r2SCAN run on amorphous phase of InGaZnO₄ (3 K/ps quench), Zn atom (bonded to 5 O; 1.96 Å from the defect) at an O vacancy (charge +2; the missing O was bonded to 2 In, 1 Ga and 1 Zn; nearest metals Zn at 2.0 Å, In at 2.4 Å, Ga at 2.6 Å, In at 2.8 Å and Zn at 3.2 Å) (remark: not checked against measurements; a learned potential made the glass; without the cell's charged background, about 0.2 eV higher per unit of positive charge; with the core hole its sign may differ) finished: initial-state Zn 1s binding-energy shift (relative to its element's mean in the defect-free film) = 0.30 eV, initial-state Zn 1s binding-energy shift (relative to the same atom without the defect) = 0.48 eV